Calculations on a Pt-on-Ga substitution in CuAu-I ordered In₀.₅Ga₀.₅As (net spin 0 μB at charge +1 and 1 μB at charge 0) with HISS (remark: the spin is unsure) yield a mass-weighted displacement ΔQ between charge states +1 and 0 of 1.88 amu^½ Å and a maximum atomic displacement between charge states +1 and 0 of 0.07 Å. Calculations on boron-doped wurtzite GaN (25% of cation sites) (stress-free, one quasi-random Ga36B12N48 cell, uniform polarization reversal through the layered hexagonal structure) with DFT-r2SCAN (remark: not checked against measurements) yield a ferroelectric switching barrier of 332.4 meV per formula unit and an energy of the switched state referenced to the as-built state, dopants staying on the same sites of -0.7 meV per formula unit. With HSE06 on r2SCAN geometries, we obtain for an O atom (bonded to 2 In and 2 Zn; 2.53 Å from the defect) at an O vacancy holding one H (charge +1; as H on metal; the missing O was bonded to 2 In and 2 Zn; nearest metals Zn at 2.0 Å, In at 2.2 Å, Zn at 2.2 Å, In at 2.3 Å and Ga at 3.7 Å) in amorphous 5:1:6 indium-gallium-zinc oxide (remark: such values missed their lab check; a learned potential made the glass; the sign means little, as η is near 1) a nuclear quadrupole coupling constant C_Q of ¹⁷O of -2.86 MHz. Calculations on a tetragonal PbTiO₃(001) film (space group P4mm) between two short-circuited SrO-terminated SrMoO₃(001) electrodes (17 cation planes thick, ending in TiO2, cubic perovskite SrMoO3 strained to fit the film, abrupt single-domain model, at the interface that the polarization points away from) with r2SCAN+rVV10 (remark: not checked against measurements) yield an interplanar distance from the film's interfacial cation layer to the nearest electrode plane of 2.10 Å, an out-of-plane buckling of the electrode's atomic layer adjacent to the film of 0.33 Å, a σ_Bader (electrode half next to the interface) of 3.17 e/nm², a Bader atomic charge averaged over the film's outermost O atoms of -1.29 e and a signed distance from the film's outermost cation plane to its outermost oxygen atom (outward positive) of 0.27 Å. With r2SCAN-D4//ωB97X-D3(BJ), we obtain for the gas-phase dissociative electron attachment e⁻ + BMeBr2 → BMeBr + Br⁻ (remark: not checked against measurements) a 0 K thermochemical limit for the reaction of 0.96 eV. Calculations on Si–O bond cleavage in the silicon oxynitride cluster model Si(NH₂)₂(OH)-OSiH₃ by HF₂⁻ in aqueous solution (3 further explicit waters, etchant at 1 mol/L, associative path) with r2SCAN-D4/SMD//B3LYP-D4 (remark: this method missed its lab check; probably overstates the barrier, as another protonated group would leave first) yield a ΔG‡(25 °C, largest rise from reactants or any earlier minimum) of 72.1 kJ/mol and a log10 of the pseudo-first-order Eyring rate constant per bond in s⁻¹ at 25 °C and 1 mol/L etchant of 0.2. Calculations on the reaction O-H* + RuCp2 → O-Ru(C5H5)* + CpH (RuCp2 = bis(cyclopentadienyl)ruthenium) on β-Si3N4(0001) with 6.0 OH and 6.0 NH per nm² (1.50 nm² cell) with rev-vdW-DF2//r2SCAN+rVV10 (remark: r2SCAN+rVV10 missed its lab check on barriers; the slab has a lower form) yield an activation barrier from the adsorbed state of 1.70 eV and a TS energy relative to separated reactants of 1.15 eV. Calculations on the initial uptake of TiBr4 with no inhibitor on bare Ru(0001) versus amorphous SiO2 with 4.1 OH per nm² (precursor at 10 Pa) with transition-state theory on optB88-vdW//r2SCAN+rVV10 (no better than guessing on published processes) (remark: r2SCAN+rVV10 missed its lab check on sticking probabilities; first steps on ideal surfaces, not a film's selectivity; one patch of a glass that a learned potential made; the reference surface relaxed to a lower form; the slab has a lower form; this approach missed its lab check on selectivity; uptake on Ru(0001) may be too high; uptake on SiO2 is rough) yield a log10(R_Ru(0001)/R_SiO₂) for uptake at 250 °C of 2.7, a log10(R_Ru(0001)/R_SiO₂) for uptake at 400 °C of 3.1 and a log10(R_Ru(0001)/R_SiO₂) for uptake at 550 °C of 3.4. Calculations on an O atom (bonded to 1 Ga and 2 Zn; 2.87 Å from the defect) at an O vacancy holding one H (charge -1; as H on metal; the missing O was bonded to 3 In and 1 Zn; nearest metals Zn at 1.9 Å, In at 2.2 Å, In at 2.2 Å, In at 2.8 Å and Zn at 3.5 Å) in amorphous 2:1:1 indium-gallium-zinc oxide with LAK on r2SCAN geometries (remark: such values missed their lab check; a learned potential made the glass; it may ionize in a larger cell; metals trap two of the electrons, and in HSE06 such forms are almost never as stable as charge +1) yield a nuclear quadrupole coupling constant C_Q of ¹⁷O of -4.72 MHz. With DFT-PBEsol, we obtain for Ni in Fm-3m (in shear on (110) along [1-10], other stresses relaxed) a volumetric strain at a shear strain of 19.2% of 0.7 % and a volumetric strain at a shear strain of 21% of 0.8 %. With r2SCAN on HSE06 geometries, we obtain for an indium–phosphorus divacancy in InP (charge -1, spin 1/2, about C3v symmetry, nucleus: P with 3 In at 2.51 to 2.53 Å, 4.83 Å from the atom with the most spin, mean of 3 alike) (remark: this charge is never the stable one) a spin density integrated over the atom's Voronoi cell of 0.006 electrons. Calculations on a pseudomorphic V overlayer on Nb(110) (3 monolayers) with r2SCAN+rVV10 yield a workfunction of 3.65 eV, a shortest distance between the first layer and substrate Nb atoms of 2.64 Å, an average Bader charge of the first-layer atoms of 0.10 e, a magnitude of the Hirshfeld spin population N↑ − N↓ per atom in the top layer of 2.25 μB and a d-band center of the top layer relative to the Fermi level of 0.76 eV. With DFT-r2SCAN, we obtain for V_O + Cl near the interface of a-Al₂O₃ on a-InGaZnO₄ (0.2 Å into the amorphous InGaZnO4 from interface 1) (remark: one site in one model; a lower structure may be missing; not checked against measurements) a chlorine binding energy (positive when bound, relative to the free atom) for EF at the top of the valence band of amorphous InGaZnO₄ of 1.38 eV, a binding energy of Cl relative to a free Cl atom (positive if bound), Fermi level at midgap of amorphous InGaZnO₄ of 2.14 eV and a chlorine binding energy (positive when bound, relative to the free atom) for EF at the bottom of the conduction band of amorphous InGaZnO₄ of 2.89 eV. With PW6B95-D3(BJ)//ωB97X-D3(BJ), we obtain for ZnCl₂ + SiF₂ → Zn(SiClF₂)Cl (insertion, gas phase) a ΔH of reaction at 298 K of -138.0 kJ/mol. With RPBE + transition-state theory with r2SCAN vibrations, we obtain for orthorhombic Rh₂Si in No. 62 (stoichiometric crystal) (remark: the same calculation in r2SCAN missed its lab check on diffusion in compounds; a lower path may exist) an Ea(Rh, ∥ c, 300 °C) for net transport, non-tracer of 2.72 eV, a base-10 logarithm of the net-transport diffusion coefficient of rhodium along [001], as distinct from its tracer value, in cm²/s at 100 °C of -37.3, a base-10 logarithm of the net-transport diffusion coefficient of rhodium along [001], as distinct from its tracer value, in cm²/s at 300 °C of -24.4 and a base-10 logarithm of the net-transport diffusion coefficient of rhodium along [001], as distinct from its tracer value, in cm²/s at 400 °C of -20.9. Calculations on the gas-phase protolysis Rh(CH2CHCH2)3 + HN(CH3)2 → Rh(CH2CHCH2)2(N(CH3)2) + CH3CHCH2 with ωB97M-V//ωB97X-D3(BJ) (remark: this method missed its lab check on transition metals' reaction enthalpies) yield a ΔH of reaction at 298 K of 80.6 kJ/mol, a molar Gibbs energy change on reaction at 100 °C and a pressure of 1 bar of 74.2 kJ/mol, a molar Gibbs energy change on reaction at 200 °C and a pressure of 1 bar of 72.9 kJ/mol, a molar Gibbs energy change on reaction at 300 °C and a pressure of 1 bar of 71.6 kJ/mol and a molar Gibbs energy change on reaction at 400 °C and a pressure of 1 bar of 70.4 kJ/mol.